HSE06-D3(BJ)//r²SCAN+rVV10 run on amorphous SiO2 surface bearing 4.1 Si-CH3 groups per square nanometer, etch step (*O)2Si(CH3)2 + HF(g) + NH3(g) → (*O)2SiF(CH3) + CH4(g) + NH3(g) (HF replacing CH3, with NH3 as the proton's relay), at the Si that starts bonded to O at 1.64, O at 1.65, C at 1.84 and C at 1.85 Å, whose 1.84 Å bond breaks, 1.45 nm² cell (remark: not checked against measurements; one patch of a glass that a learned potential made; one site of one small amorphous model) finished: total binding energy of the two coadsorbed reactants relative to the free molecules and surface (negative if bound) = -1.21 eV
HSE06-D3(BJ)//r²SCAN+rVV10 run on β-Si3N4(0001) with 6.0 NH2 and 6.0 NH per nm², etch step (*N)2SiF2 + HF(g) + NH3(g) → (*N)SiF3 + *NH + NH3(g) (HF breaking the Si-N back bond, with NH3 as the proton's relay; once the site has reacted with 1 HF; the site also has a dative bond to *NH2), 1.50 nm² cell (remark: not checked against measurements) finished: total binding energy of the two co-adsorbed molecules before reaction (negative if bound) = -1.35 eV, ΔE (separated reactants → separated products) = -0.54 eV, reaction energy from the separated reactants to the adsorbed products, before desorption = -0.90 eV